Computed values

Calculations on Li2CaMgBr4Cl2 [P1] (+2% strain along the [010] axis, no transverse cell relaxation) with MGGAC yield a calculated band gap of 6.12 eV.
Calculations on chalcopyrite AgInSe2 [I-42d] with r2SCANh yield a calculated band gap of 0.98 eV. In the lab, AgInSe2 (I-42d) shows a band gap of 1.23 eV (approximate value).
With hybrid DFT (HSE06), we obtain for La2Ag2SbP [P-6m2] a calculated band gap of 0.00 eV.
Calculations on CaAg2Ge2 [I4/mmm] (-1% uniaxial strain parallel to [110]) with hybrid DFT (HSE06) yield a calculated band gap of 0.00 eV.
With hybrid DFT (HSE06), we obtain for SrYIr4 [F-43m] (constrained to the CaYIr4 lattice) a calculated band gap of 0.00 eV.
With B1WC, we obtain for MgCdS2 [R3m] (+0.5% uniaxial strain parallel to [0001]) a calculated band gap of 2.84 eV.
With RS-DDH, we obtain for Zn2AsBr [I-42d] a calculated band gap of 2.25 eV.
With DFT-LDA, we obtain for HfFe5 [F-43m] (under an applied pressure of 5 GPa) a calculated band gap of 0.00 eV.
Calculations on Hg4CdSe2Te3 [Imm2] (ε_biax = +1% in the (010) plane, all other strains zero) with DFT (PBEsol) yield a calculated band gap of 0.00 eV.
Calculations on BaPt3Ga2 [P6/mmm] with hybrid DFT (HSE06) yield a calculated band gap of 0.00 eV.
Calculations on GeSi2 [P-3m1] (ε_biax = +3% in the (0001) plane, all other strains zero) with GW (G₀W₀@LDA) yield a calculated band gap of 0.73 eV.
Calculations on CdAlPSe [R3m] (on the lattice of ZnAlPSe) with hybrid DFT (HSE06) yield a calculated band gap of 2.59 eV.